Computed values

1. AlPtNb6 [Pm-3], Nb(Al)⁰ center, 32-atom simulation cell, with respect to the elemental phases: r²SCAN formation enthalpy 0.73 eV
2. Li4Ge2S5O [Cm]: r²SCAN formation energy from the elements -1.12 eV atom⁻¹
3. ZrScP2 [P4/mmm], (110) face, film 10.5 angstroms in thickness: r²SCAN calculated band-gap energy 0.00 eV
4. FeMn3Hf2 [P6_3/mmc], (10-10) face, film 4.2 angstroms in thickness: PBEsol density of electronic states g(E) within roughly 0.2 eV on either side of the Fermi level 1.177 states/eV per atom, spin polarisation in the vicinity of the Fermi level 10.85 %, highest spin moment of any atom 3.099 μB
5. V2NbTaO10 [P1], Va(V)⁰ center (5-fold site), 28-atom simulation cell, with respect to the elemental phases: SOGGA (remark: doubtful: it includes the strain energy of another functional's geometry) formation enthalpy 11.63 eV
6. Au3PdZr2 [P4mm]: r²SCAN a 3.552 Å, unit-cell parameter c 8.710 Å
7. Ru3WSi2 [P4/mmm], N(i)⁰ center, supercell of 24 atoms: BLYP (remark: doubtful) density of electronic states g(E) within roughly 0.4 eV on either side of the Fermi level 0.406 states/eV per atom
8. ZnMgSr2 [Fm-3m]: HSE06 (remark: doubtful: it includes the strain energy of another functional's geometry) formation energy from the elements -0.06 eV atom⁻¹